breakup of the free negative ion Ge(NH₂)⁻ into separated Ge and NH₂⁻ fragments | ωB97M-V//ωB97X-D3(BJ) (remark: not checked against measurements; an atom's spin-orbit lowering may be too small) | reaction energy for dissociation at 0 K: 3.11 eV
Zn/Ta co-substituted anatase TiO₂ with 1 Zn and 2 Ta on the Ti sublattice per 8 f.u., energetically most favorable arrangement found, stress-free monoclinic cell (Cm) | r²SCAN+rVV10 (remark: not checked against measurements) | shortest lattice parameter: 3.797 angstrom | median of the lattice constants a, b and c: 3.808 angstrom | largest lattice constant: 9.811 angstrom | cell volume divided by the number of formula units: 35.47 Å3 | greatest distance of any atom from its ideal site: 0.21 angstrom
gaseous HfCl2(NMe2), name: dichloro(dimethylamido)hafnium | ωB97X-D3(BJ) | net atomic charge of hafnium in the Hirshfeld scheme: 0.56 e | Hirshfeld atomic charge of each Cl: -0.23 e | Hirshfeld group charge q(NMe₂): -0.11 e | Hirshfeld spin population on the Hf atom: 0.94 | Hirshfeld spin on each Cl: 0.02 | Hirshfeld spin on the dimethylamide ligand: 0.02
L12 Pt₃Zn in Pm3̄m, structure optimized with r2SCAN | r²SCAN with spin–orbit coupling | ⟨vF⟩: 4.30 ×10⁵ m/s
niobium carbide in Fm3̄m, migration of the tungsten interstitial | optB86b-vdW on r²SCAN geometries (remark: not checked against measurements) | activation energy for migration in three dimensions: 0.35 eV | dissolution energy of W at the rate-limiting saddle point (reference: bulk tungsten): 10.52 eV
brookite TiO2 with 2 Al for Ti and 1 O vacancy in 8 formula units, lowest arrangement found, stress-free | PBEsol (remark: the same calculation in r2SCAN+rVV10 missed its lab check; a lower form of the rutile cell exists; a lower form of the brookite cell exists; these methods wrongly put other TiO2 phases below rutile; the brookite cell's phonons weren't tested) | relative phase energy E − E(rutile): -44.0 meV per formula unit
amorphous In-Zn-O with In:Zn = 1:1, O atom (bonded to 1 In and 3 Zn; 3.32 Å from the defect) at interstitial H (charge -1; as H on metal; nearest metals Zn at 1.7 Å, Zn at 1.8 Å, In at 2.8 Å, Zn at 2.9 Å and Zn at 3.1 Å) | r2SCAN (remark: such values missed their lab check; a learned potential made the glass; usually not the lowest form at this charge) | ¹⁷O QCC (C_Q): -1.67 MHz | EFG asymmetry parameter η: 0.82
gaseous SiMe3(StBu), name: (tert-butanethiolato)trimethylsilane | ωB97X-D3(BJ) | centre-to-ligand Si–C distance: 1.872 angstrom | Si–S separation: 2.140 angstrom | smallest ∠(C–Si–C): 109 deg | largest carbon–silicon–carbon bond angle: 110 deg | smallest angle between Si–C and Si–S bonds at the same Si atom: 102 deg | max. bond angle C-Si-S: 114 deg
zinc-blende Si₀.₅Ge₀.₅, complex of hydrogen in an interstitial position and a substitutional boron impurity at the germanium site, ordered alloy, ground-state structure in each charge state | HSE06 (remark: the pair may not be bound; a charge isn't stable at this strain; not checked against measurements) | strain-induced change in formation energy of the defect in charge state -2 with the Fermi level at the valence band maximum, most favourable orientation, (001) biaxial strain of +2%: -124 meV
gaseous Pt(PF3)3 | PBE0-D3(BJ) | permanent electric dipole moment: 0.00 D | highest occupied molecular orbital (HOMO) energy: -7.93 eV | computed HOMO-LUMO energy gap: 5.10 eV | E_ZPE: 82.2 kJ mol⁻¹ | S°(298 K): 563 J/(mol K) | strongest infrared absorption peak, harmonic wavenumber: 866 cm^-1
non-crystalline SiO₂ carrying 4.1 Si-CH₃ terminations per nm² of surface, Cl atom (bonded to Zr; Cl-Zr 2.34 Å; one of 2 alike) of intact adsorbed ZrCl4, θ = 0.69 nm⁻² | r²SCAN ΔSCF on r²SCAN+rVV10 geometries (remark: its lab check passed, but had no case like this; one small patch, and a learned potential made the glass; at best metastable, as a reacted form is lower) | Cl 2p3/2 XPS peak position on a binding-energy scale zeroed at the adsorbate-free surface's vacuum level and calibrated with one measured line: 203.66 eV
the gas-phase dissociative electron attachment e⁻ + ZnHMe → ZnH + CH3⁻ | ωB97M-V//ωB97X-D3(BJ) (remark: not checked against measurements) | thermochemical reaction threshold ΔE(0 K): 3.10 eV